DFT results

* extra Na atom in amorphous SiOₓ with x = 1.75, Fermi level at mid-gap: HSE06 on r2SCAN geometries (remark: not checked against measurements; the glass is a bond-switching model) most stable charge state 1 e
* Al atom inserted into amorphous TeO2, Fermi level at mid-gap: r2SCAN (remark: not checked against measurements; a learned potential made the glass) most stable charge state 3 e
* Si (Fd-3m), interstitial Mg at the 90° Shockley partial, Burgers vector 1/6⟨112⟩, line along ⟨110⟩, glide plane (111), core structure: glide set, with the double-period reconstruction, one defect per 15.4 Å of line: HSE06 on r2SCAN geometries (remark: not checked against measurements) stable q (core site, E_F − E_V = E_g/2) 1 e, ground-state charge of the defect in bulk material away from the dislocation, E_F at the middle of the band gap 2 e, charge transition level ε(+2/+1) at the dislocation core, relative to the bulk VBM 0.52 eV, charge transition level ε(+1/0) at the dislocation core, relative to the bulk VBM 0.86 eV, bulk defect level (+2/+1) above E_v 0.92 eV
* extra Zn atom in amorphous SiOₓ with x = 1.75, Fermi level at mid-gap: PBEsol on r2SCAN geometries (remark: not checked against measurements; the glass is a bond-switching model; no lower charge was tried) most stable charge state 0.00 e
* single La atom inserted into an amorphous SiCN:H network with 39 at.% H, Fermi level at mid-gap: PBEsol on r2SCAN geometries (remark: not checked against measurements; the glass is a bond-switching model) most stable charge state 1 e
* GaAs (F-43m), C on As's site at the As core of the 30° Shockley partial, Burgers vector 1/6⟨112⟩, line along ⟨110⟩, glide plane (111), core structure: glide set, with its core atoms paired along the line, one defect per 16.0 Å of line: HSE06 on r2SCAN geometries (remark: not checked against measurements) stable q (core site, E_F − E_V = E_g/2) -1 e, ground-state charge of the defect in bulk material away from the dislocation, E_F at the middle of the band gap -1 e
* an extra Mo atom in amorphous SiO2, Fermi level at mid-gap: r2SCAN (remark: not checked against measurements; a learned potential made the glass) most stable charge state 1 e
* extra Al atom in organosilicate glass (SiCOH) with one methyl group to three Si, Fermi level at mid-gap: DD-PBE0 on r2SCAN geometries (remark: not checked against measurements; the glass is a bond-switching model) most stable charge state 1 e
* Na atom inserted into amorphous AlN, Fermi level at mid-gap: PBEsol on r2SCAN geometries (remark: not checked against measurements; a learned potential made the glass) most stable charge state 1 e
* Ca atom inserted into amorphous AlN, Fermi level at mid-gap: HSE06 on r2SCAN geometries (remark: not checked against measurements; a learned potential made the glass) most stable charge state 2 e
* an extra Ga atom in hydrogenated amorphous silicon carbide (SiC:H) with 42% H, Fermi level at mid-gap: DD-PBE0 on r2SCAN geometries (remark: not checked against measurements; the glass is a bond-switching model; no lower charge was tried) most stable charge state 0.00 e
* K atom inserted into amorphous GeO2, Fermi level at mid-gap: PBEsol on r2SCAN geometries (remark: not checked against measurements; a learned potential made the glass) most stable charge state 1 e
* one K interstitial in porous carbon-doped oxide (SiCOH) with a methyl-to-Si ratio of 2/3, Fermi level at mid-gap: PBEsol on r2SCAN geometries (remark: not checked against measurements; the glass is a bond-switching model) most stable charge state 1 e
* an extra Co atom in amorphous TiO2, Fermi level at mid-gap: r2SCAN (remark: not checked against measurements; a learned potential made the glass) most stable charge state 2 e
* Ge atom inserted into amorphous SiO2, Fermi level at mid-gap: DD-PBE0 on r2SCAN geometries (remark: not checked against measurements; a learned potential made the glass; no lower charge was tried) most stable charge state 1 e
* an extra Ru atom in amorphous HfSiO4, Fermi level at mid-gap: PBEsol on r2SCAN geometries (remark: not checked against measurements; a learned potential made the glass; this method may prefer other sites) most stable charge state 1 e